| Compound | Space group | Method | Remark | Ba₃Lu₄O₉–Sr₃Lu₄O₉ mixing energy (R3 endmembers as reference) [meV per atom] |
|---|---|---|---|---|
| Ba2SrLu4O9 | R3 | HSE06 | doubtful: it includes the strain energy of another functional's geometry | -10.40 |